ordered Mo$_{0.5}$W$_{0.5}$IrCo$_{2}$ (space group #38), superlattice with a 1 + 1 repeat by r²SCAN => mean distance from Mo to its 12 nearest neighbours 2.628 Å
MoNi$_{4}$V (space group #47), superlattice with a 1 + 1 repeat by r²SCAN => mean distance from Mo to its 12 nearest neighbours 2.561 Å